compound & space group & case & experiment & functional & remark & result \\
\hline
triclinic SiGe & P1 & neutral interstitial lithium atom, 32-atom cell & - & DFT (PBEsol) & - & largest host-atom relaxation distance 0.095 Å \\
defect chalcopyrite CdIn2Se4 & I-4 & neutral In-on-Cd antisite, 35-atom cell & undoped CdIn2Se4 (β, I-4): band gap 1.3 eV (indirect, absorption edge) & r2SCAN meta-GGA & - & calculated largest E$_{g}$ near the Fermi energy 1.343 eV; calculated energy separation between the highest filled and lowest empty states 0.000 eV \\
hexagonal Li$_{3}$Sb & P6$_{3}$/mmc & neutral antisite lithium on the antimony sublattice, 24-atom cell & - & WC & doubtful: the moment doesn't fit the electron count, so bands are partly filled on this k-mesh & net magnetic moment of the simulation cell (spin only) 1.858 Bohr magnetons; highest spin magnetic moment among all atomic sites 0.082 Bohr magnetons \\
C54 TiSi$_{2}$ & Fddd & (001) facet, 6.4 Å film & - & DFT (PBEsol) & - & mean nearest-neighbour (NN) spacing 2.530 Å; film thickness (nucleus to nucleus) 4.303 Å; separation of the closest pair of atoms 2.513 Å \\